First-principles data

## supported Ti_5 cluster on a single layer of MoS2, energetically preferred 3D or upright adsorption geometry
r2SCAN+rVV10 results
r_min(Ti-Ti) within the cluster: 2.51 angstrom
shortest bond length to surface S: 2.27 angstrom
sum of the Bader charges of the cluster atoms: 3.51 e
net Hirshfeld spin moment of the cluster: 0.9 μB
adhesion energy from a single-point free-cluster reference at the supported geometry (positive if bound): 8.44 eV

## a 4-atom Ti cluster on monolayer h-BN, lowest heaped or upright form
r2SCAN+rVV10 results
r_min(Ti-Ti) within the cluster: 2.50 angstrom
shortest bond length to surface N: 2.16 angstrom
sum of the Bader charges of the cluster atoms: 1.46 e
net Hirshfeld spin moment of the cluster: 1.9 μB
adhesion energy from a single-point free-cluster reference at the supported geometry (positive if bound): 2.51 eV